DFT results

Substitutional Mo on the Ta site (MoTa) in B-Ta$_2$O$_5$ in C2/c was studied in DD-RSH-CAM, where its PL band width W(300 K) for hole capture by the 0 state equals 0.77 eV. Within r²SCAN, amorphous indium gallium zinc oxide (In:Ga:Zn = 3:2:1 in atomic ratio) with interstitial oxygen (at a site where it rests at charge 0 as a peroxide ion, with O bonded to In at 2.13 Å, and O bonded to In at 2.26 Å, In at 2.36 Å, In at 2.37 Å) (remark: a learned potential made the glass; not checked against measurements, and a related check on crystals missed; a single hole may be bound too weakly; one site in one model) is found to have a (0/-) CTL below the CBM of -0.02 eV, a (-/2-) CTL below the CBM of 0.94 eV, a (0/-) CTL above the VBM of 1.35 eV and a (-/2-) CTL above the VBM of 0.38 eV. SOBr$_2$ → SOBr + Br (gas phase) was studied in ωB97M-V//ωB97X-D3(BJ) (remark: not checked against measurements), where its 0 K bond dissociation energy equals 1.51 eV. Within r2SCAN+rVV10, a free-standing (101) film of 6 cation layers cut from rutile (P42/mnm) SnO2 (bare) (remark: the same calculation in HSE06 missed its lab check; the k-mesh can miss a band edge) is found to have an ionisation potential from the bulk valence band maximum averaged over the two faces of 7.79 eV. An N atom (bonded to H, and to 3 Ru of the surface) of intact adsorbed NH on Ru(0001) slab with H adatoms in threefold fcc sites at full monolayer coverage (surface coverage 0.99 nm⁻²) was studied in PBEsol ΔSCF on r2SCAN+rVV10 geometries (remark: at best metastable, as a reacted form is lower; a bond of the surface opens), where its binding energy E$_b$ of the nitrogen 1s level with respect to the Fermi energy after calibration to one experimental line equals 397.71 eV. Within ωB97M-V//ωB97X-D3(BJ), gaseous BOI (name: iodooxoboron) is found to have an I 5p character of the orbital vacated on vertical ionization of 85 %, an O 2p character of the orbital vacated on vertical ionization of 14 % and a √⟨r²⟩ of the orbital emptied upon vertical ionization of 1.7 angstrom. Fluorine trapped by the ruthenium vacancy in tetragonal Ru$_2$Al$_3$ in I4/mmm (F neighboring 5 Al, incl. Ru vacancy formation, μ_F from F$_2$(g), μ_Ru from pure Ru) was studied in PBEsol on rescaled r2SCAN geometries (remark: not checked against measurements), where its dissolution energy neglecting zero-point vibrations equals -0.80 eV and its E$_{sol}$ incl. r2SCAN ZPE equals -0.80 eV. Within r²SCAN, a Ga atom (bonded to 4 O; 3.96 Å from the defect) at an O vacancy (charge 0; the missing O was bonded to 1 In, 1 Ga and 2 Zn; nearest metals In at 1.5 Å, Ga at 1.8 Å, Zn at 2.2 Å, Zn at 2.7 Å and Ga at 3.5 Å) in a-InGaZnO$_4$ cooled at a rate of 3 × 10¹² K/s (remark: not checked against measurements; a learned potential made the glass; includes a lasting rearrangement of the glass; with the core hole its sign may differ) is found to have an initial-state ΔBE(Ga 1s) vs. the Ga mean in the defect-free film of 0.18 eV and an initial-state ΔBE(Ga 1s) vs. the same atom without the defect of 0.10 eV. A H interstitial (H$_\text{i}$) in hexagonal La$_2$O$_3$ (μ$_i$ = μ$_i$(pure element) for every species) was studied in rev-vdW-DF2 with HSE06 band edges (remark: a lower state may be missing; not checked against measurements), where its midgap formation energy equals 0.36 eV and its equilibrium charge state for a mid-gap Fermi level equals 1 e. Within binary-encounter-Bethe (BEB) theory on Hartree-Fock orbitals with an ωB97M-V threshold, gaseous CF2I2 (name: difluorodiiodomethane) (remark: not checked against measurements) is found to have a total electron impact ionisation cross-section at 70 eV of 12.6 Å², a total electron impact ionisation cross-section at 100 eV of 12.1 Å², a total electron impact ionisation cross-section at 200 eV of 9.51 Å², a total electron impact ionisation cross-section at 500 eV of 5.60 Å² and a total electron impact ionisation cross-section at 1000 eV of 3.40 Å². the Ge–I pair (neutral atoms, isolated) (lowest state found, E$_{int}$/V$_{nn}$, with V$_{nn}$ the nuclear repulsion energy) was studied in scalar-relativistic r2SCAN (remark: not checked against measurements), where its screening function φ(0.7 Å) equals 0.0235, its screening function φ(0.8 Å) equals 0.0163, its screening function φ(0.9 Å) equals 0.0113, its screening function φ(1 Å) equals 0.00784, its screening function φ(1.1 Å) equals 0.00557 and its screening function φ(1.2 Å) equals 0.00402. Substitutional Zn on the Si site (ZnSi) in β-SiC (neutral defect with 2 unpaired electrons, concentration 1 × 10²⁰ cm⁻³) was studied in r2SCAN + T-matrix and Boltzmann transport (remark: this method missed its lab check; leaves out scattering by the defect's spin or reorientation; rough, as its spin state depends on the k-points), where its mean defect scattering rate of 2 THz phonons equals 1.2 ns⁻¹, its mean defect scattering rate of 3 THz phonons equals 14 ns⁻¹, its mean defect scattering rate of 4 THz phonons equals 440 ns⁻¹, its mean defect scattering rate of 6 THz phonons equals 160 ns⁻¹, its mean defect scattering rate of 8 THz phonons equals 120 ns⁻¹ and its mean defect scattering rate of 12 THz phonons equals 86 ns⁻¹. a CoAl/Hf$_{0.5}$Zr$_{0.5}$O$_2$/CoAl capacitor (polar Pca2_1 (001) film, (110) electrodes, short-circuited) (8 cation planes thick, ordered alloy, CsCl-type CoAl strained to fit the film, abrupt single-domain model, polarization counted from cubic fluorite, polarized from bottom to top, with one O moved from the film's outermost layer into the electrode at the top interface, one per 79 Å², neutral cell) was studied in LDA on r2SCAN+rVV10 geometries (remark: not checked against measurements; the electrode is strained by up to 6.9%; an unfinished lab check has two electrodes in the wrong order), where its energy to remove that O from the film and insert it into the electrode equals 2.52 eV. Within LAK on r2SCAN geometries, an O atom (bonded to 2 Ga and 1 Zn; 3.42 Å from the defect) at interstitial H (charge -1; as H on metal; nearest metals Ga at 1.6 Å, Zn at 1.9 Å, Ga at 2.5 Å, Zn at 3.2 Å and Zn at 3.5 Å) in amorphous indium gallium zinc oxide with an atomic ratio of In:Ga:Zn = 1:3:6 (remark: such values missed their lab check; a learned potential made the glass; usually not the lowest form at this charge) is found to have a C_Q(¹⁷O) of 4.83 MHz. An O atom (bonded to Mo) of intact adsorbed MoO2Cl2 on bare monoclinic ZrO2(-111) (coverage 0.75 per nm²) was studied in HSE06 ΔSCF on r2SCAN+rVV10 geometries (remark: not checked against measurements; at best metastable, as a reacted form is lower), where its ΔE$_B$(O 1s) relative to Mo-bonded O in MoO$_2$Cl$_2$ gas equals -2.41 eV. Within r²SCAN, substitutional Ag on the Ge site (AgGe) in tetragonal ordered Ge$_{0.25}$Si$_{0.75}$ in P$\bar{4}$m2 (atomically ordered alloy) (remark: this charge state isn't settled; may be far off, from a poor partition) is found to have a Q$_{Bader}$(Ag), q = +1 of -0.44 e and a Q$_{Bader}$(Ag), q = -1 of -0.54 e. The band of the Si-H stretch of SiH2 bonded to two Si (the higher in wavenumber of 2 such; one mode per cell) at the reacting site before the step Cl* + H* → HCl(g) (with one atom from each of two neighbouring top atoms that aren't dimerised (SiH-Cl and SiH-H); each site atom also has an outer H) on otherwise H-terminated Si(001)-2×1 (cell area 2.4 nm²) was studied in rev-vdW-DF2, where its wave number (harmonic) equals 2161 cm⁻¹. the V–Xe pair (neutral atoms, isolated) (lowest state found, E$_{int}$/V$_{nn}$, with V$_{nn}$ the nuclear repulsion energy) was studied in scalar-relativistic r2SCAN (remark: not checked against measurements; r2SCAN's free V atom has a configuration that isn't the lowest in CCSD(T)), where its screening function φ(2.8 Å) equals 7.94e-06 and its screening function φ(3 Å) equals -3.14e-06. Within r2SCAN+rVV10, the reaction [C2H5S]* + HfCl4 → Cl* + [C2H5S]HfCl3 at a full inhibitor layer of ethanethiol (bound by EtSH → C2H5S* + ½ H2; 6.1 per nm²) on bare W(110) (1.48 nm² cell) (remark: not checked against measurements; from a constrained structure, not a true saddle; the top may be a constrained point on the way into the layer) is found to have an apparent barrier (transition state vs. separated reactants) of 1.37 eV. A Cl atom (in Cl4Mo; bonded to Mo; one of 2 alike) of the adsorbed product of the step MoCl5 → MoCl4* + Cl* on clean α-Al$_2$O$_3$(0001) surface (surface coverage 0.73 nm⁻²) was studied in r2SCAN on r2SCAN+rVV10 geometries (remark: the product may have lower forms), where its Q$_{Bader}$ of Cl (ground state) equals -0.44 e, its QTAIM charge of Cl in the presence of the core hole, including the hole's charge equals 0.09 e, its Bader electron gain ΔN of the adsorbate in response to core ionization (overestimates the transferred charge) equals 0.30 and its range of initial-state Cl 2p3/2 core-level shifts among like atoms (max − min) equals 0.24 eV. An ordered monolayer of the carboxylic acid C13H26O2 (R-COOH → RCOO* + ½ H2, R = dodecyl) on pristine TiN(100) (molecular coverage 4.48 nm⁻², 2 per periodic cell) was studied in r2SCAN+rVV10 on rev-vdW-DF2 geometries (remark: not checked against measurements), where its reaction energy per molecule relative to the uncoated surface and gas-phase molecules (negative = favorable) equals -3.50 eV and its work function of the surface without the monolayer equals 2.78 eV. Within r2SCAN ΔSCF on HSE06 geometries, an Al atom (bonded to 4 O at 1.75 to 1.78 Å; 1.8 Å into the amorphous Al2O3 from the interface) in a stack of Al$_2$O$_3$/In$_{0.5}$Ga$_{0.5}$As(110) (remark: atoms' shifts narrowly missed their lab check; one small model of the interface; the alloy is an ordered stand-in; the frozen core made Al's shifts 12% off in test molecules) is found to have a core-level shift (CLS) of Al 2p from its mean binding energy at interior sites of the amorphous Al$_2$O$_3$ of -0.08 eV. Within HISS + transition-state theory with a kT/h prefactor, a Si dangling bond (backed by three Si, a centre of the Pb family) near the interface of Si$_4$O$_5$N$_2$ on (001) silicon (0.9 Å into the Si from interface 1, total charge 0, reaction: Si• + H2 → Si-H + H) (remark: one path at one site in one model; the released atom ends up bonded, not free; the same calculation in HSE06 missed its lab check) is found to have a log10 of the ZPE-corrected reverse rate constant in s⁻¹ at 125 °C of 9.0 and a log10 of the ZPE-corrected reverse rate constant in s⁻¹ at 400 °C of 10.8. the gas-phase dissociation GeCl2(OtBu) → GeCl2 + OtBu was studied in r2SCAN-D4//ωB97X-D3(BJ) (remark: not checked against measurements), where its 0 K bond dissociation energy equals 1.79 eV.